DFT results

formula & space group & case & functional & result \\
\hline
SiGe & P3m1 & In substituting for Si, 1 in 18 & r2SCAN meta-GGA & lattice constant a 3.927 Å; lattice constant c 6.486 Å; mean distance from the doped site to its 4 nearest neighbours 2.551 Å; change in volume per atom 1.613 % \\
trigonal ordered W$_{0.75}$Mo$_{0.25}$B$_{2}$ & P3m1, no. 156 & Zr replacing W (site 2 of 3), 8.33% Zr-doped & DFT (PBEsol) & lattice constant a 3.007 Å; lattice constant c 14.01 Å; mean distance from the doped site to its 10 nearest neighbours 2.386 Å; change in volume per atom 0.965 % \\
tetragonal Cd$_{2}$SnTe$_{3}$ & I4/mmm, no. 139 & - & DFT (PBE) & lattice constant a 4.384 Å; lattice constant c 18.54 Å; density 6.769 g/cm³; mean distance to the nearest neighbour 3.063 Å; shortest distance between two atoms 3.044 Å \\
monoclinic ordered InSe$_{0.875}$S$_{0.125}$ & Pm, no. 6 & Cd replacing In (site 4 of 8), 12.5% Cd-doped & r2SCAN+D3(BJ) & lattice constant a 7.009 Å; lattice constant b 4.051 Å; lattice constant c 16.46 Å; mean distance from the doped site to its 4 nearest neighbours 2.649 Å; change in volume per atom -0.257 % \\
InN & Cmc21 & under -2.25% of biaxial strain in the (11-20) plane & DFT (PBEsol) & lattice constant a 3.602 Å; lattice constant b 5.992 Å; lattice constant c 5.588 Å \\
rhombohedral Cu$_{2}$Mg & R$\bar{3}$m, no. 166 & Au replacing Mg, -1.5% (111) epitaxial strain, dopant fraction 1/8 & DFT (PBEsol) & lattice constant a 4.835 Å; lattice constant c 12.11 Å; mean distance from the doped site to its 16 nearest neighbours 2.871 Å; change in volume per atom -0.463 % \\
NbAs2 & I4/mmm & - & DFT (PBE) & lattice constant a 3.439 Å; lattice constant c 8.600 Å \\
2H-AlP & - & S replacing P, 12.5% S-doped & DFT (PBE) & lattice constant a 3.900 Å; lattice constant c 6.310 Å; mean distance from the doped site to its 4 nearest neighbours 2.449 Å; change in volume per atom -0.299 % \\
zinc-blende ZnS & F-43m & Br substituting for S, 12.5% Br & DFT (PBEsol) & lattice constant a 5.440 Å; mean distance from the doped site to its 4 nearest neighbours 2.658 Å; change in volume per atom 4.857 % \\
C40 MoSi$_{2}$ & - & W replacing Mo, 1 out of 9 & DFT (PBE) & lattice constant a 4.614 Å; lattice constant c 6.615 Å; mean distance from the doped site to its 10 nearest neighbours 2.634 Å; change in volume per atom 0.072 % \\
trigonal GeSSe$_{3}$Sn & P3m1, no. 156 & - & PBE+D3(BJ) & lattice constant a 3.679 Å; lattice constant c 11.82 Å \\
rhombohedral AsIn$_{4}$P$_{2}$Sb & R3m, no. 160 & Sn replacing In (next to 3 P and 1 Sb), 25% Sn-doped & DFT (PBE) & lattice constant a 4.463 Å; lattice constant c 42.33 Å; mean distance from the doped site to its 4 nearest neighbours 2.717 Å; change in volume per atom 2.676 % \\